DFT results

α-cristobalite SiO2(101) with 4.9 single silanols per nm², band of the Si-C stretch of CH2 bonded to C and Si (mixed with the symmetric Si-O stretch of O bonded to two Si; skeletal bend at Si bonded to C, two Cl and O; one mode per cell) at the reacting site after the step O-H* + Si(nPr)Cl3 → O-Si(nPr)Cl2* + HCl, 1.6 nm² cell by rev-vdW-DF2 (remark: the product may have lower forms) → average bond length for the stretching mode 1.853 angstrom
bare Ru(0001), band of the Ti-Cl stretch of Cl bonded to Ti (mixed with the symmetric Ru-Ti stretch of Ti bonded to Cl and three Ru; one mode per cell) at the reacting site after the step TiCl2* → TiCl* + Cl* (earlier: TiCl4 dissociates at its bond to Cl, then the fragment gives Cl to the face), 1.0 nm² cell by r2SCAN+rVV10 (remark: the product may have lower forms) → average bond length for the stretching mode 2.238 angstrom, longitudinal Cartesian force constant between the bonded atoms 12.4 eV/Å², fraction of the band's vibrational character from the assigned motion 78 %
hydroxylated α-Al₂O₃(0001) surface with 15.3 bridging OH groups per nm², band of the symmetric Al-O stretch of OH bonded to two Al and Ru (mixed with the Al-O stretch of O bonded to two Al and Ru; one mode per cell) at the reacting site after the step O-H* + RuCp2 → O-Ru(C5H5)* + CpH, slab model with a cell area of 1.4 nm² by rev-vdW-DF2 (remark: the product may have lower forms) → average bond length for the stretching mode 1.864 angstrom
β-Si₃N₄(0001) with surface densities of 6.0 nm⁻² for NH₂ and 6.0 nm⁻² for NH, band of the antisymmetric N-H stretch of weakly hydrogen-bonded NH2 bonded to Hf and Si (one mode per cell) at the reacting site before the step N-H* + N-HfCl3* → (N)2HfCl2* + HCl (earlier: HfCl4 binds at N-H and loses Cl as HCl), slab model with a cell area of 1.5 nm² by r2SCAN+rVV10 → average bond length for the stretching mode 1.013 angstrom, longitudinal Cartesian force constant between the bonded atoms 41.1 eV/Å², hydrogen bond length H···Cl or H···N 2.49 angstrom
dimerized Si(100) slab (2×1 reconstruction, one terminal H per dimer atom), band of the C-C stretch of CH3 bonded to C (mixed with the N-C stretch of CH2 bonded to C and N; Si-N stretch of N bonded to two C and Si; the lower in wavenumber of 2 such; one mode per cell) at the reacting site after the step Si-H* + Hf(NEtMe)4 → Si-NEtMe* + HfH(NEtMe)3, slab model with a cell area of 1.2 nm² by DFT-PBEsol (remark: the product may have lower forms) → average bond length for the stretching mode 1.519 angstrom
OH-terminated amorphous InGaZnO₄ (6.9 OH nm⁻²), band of the In-O stretch of OH bonded to Ga and In (mixed with the skeletal bend at OH bonded to Ga and In; skeletal bend at Mo bonded to Cl and four O; one mode per cell) at the reacting site before the step O-H* + O-MoO2Cl* → (O)2MoO2* + HCl (earlier: MoO2Cl2 binds at O-H and loses Cl as HCl), slab model with a cell area of 1.2 nm² by rev-vdW-DF2 (remark: one small patch, and a learned potential made the glass) → average bond length for the stretching mode 2.193 angstrom
amorphous HfO2 with 6.7 OH per nm², band of the Hf-Cl stretch of Cl bonded to Hf (one mode per cell) at the reacting site after the step O-H* + O-HfCl3* → (O)2HfCl2* + HCl (earlier: HfCl4 binds at O-H and loses Cl as HCl), 1.2 nm² cell by rev-vdW-DF2 (remark: one small patch, and a learned potential made the glass; the product may have lower forms) → average bond length for the stretching mode 2.426 angstrom
clean germanium (100) surface with p(2×2) dimer buckling, band of the symmetric N-C stretch of CH3 bonded to N (the higher in wavenumber of 2 such; 3 modes per cell) at the reacting site after the step Hf(NMe2)4 → Hf(NMe2)3* + NMe2*, slab model with a cell area of 1.3 nm² by rev-vdW-DF2 (remark: the product may have lower forms) → average bond length for the stretching mode 1.454 angstrom